Simulation summary

crystal	symmetry	method	absorption cross section per unit volume of a small sphere in water from 400 to 700 nm [μm²/μm³]	absorption cross section per unit volume of a small sphere in water from 700 to 1350 nm [μm²/μm³]
Ca3RhGe3	Cmcm	r2SCAN meta-GGA	19	5.0
Zr2TaCu6	P6/mmm	r2SCAN meta-GGA	12	4.1
La2PtAuGe4	Amm2	r2SCAN meta-GGA	16	5.6
Mg2PdAu	Fm-3m	r2SCAN meta-GGA	24	1.4